We ran r2SCAN + T-matrix and Boltzmann transport on the As_N defect in wurtzite indium(III) nitride (space group P6_3mc) (neutral, 1e20 defects/cm³) (remark: this method missed its lab check) and found that its average inverse relaxation time for phonon-defect scattering at 0.5 THz is 0.021 ns⁻¹, its average inverse relaxation time for phonon-defect scattering at 1 THz is 0.65 ns⁻¹, its average inverse relaxation time for phonon-defect scattering at 1.5 THz is 11 ns⁻¹, its average inverse relaxation time for phonon-defect scattering at 2 THz is 140 ns⁻¹, its average inverse relaxation time for phonon-defect scattering at 3 THz is 55 ns⁻¹ and its average inverse relaxation time for phonon-defect scattering at 4 THz is 47 ns⁻¹.
We ran r2SCAN+rVV10 on trigonal zirconium(IV) sulfide (space group P-3m1) (1T polytype, in shear on (0001) along [2-1-10], other stresses relaxed) (remark: the indices depend on the axes' setting, which may be turned 180° about c from the usual one) and found that its gap between the layers (at 8.7% shear strain) is 3.049 Å, its gap between the layers (at 9.6% shear strain) is 3.058 Å, its gap between the layers (at 10.5% shear strain) is 3.072 Å and its gap between the layers (at 14% shear strain) is 3.107 Å.